Calculated properties

According to DFT-PBEsol, ScInSi2O7 in C2, No. 5 has a lattice parameter a of 6.570 angstrom, a b-axis lattice constant of 8.581 angstrom, a c-axis lattice parameter of 4.717 angstrom, a density ρ of 4.197 g/cm3 and a ⟨dNN⟩ of 1.720 angstrom.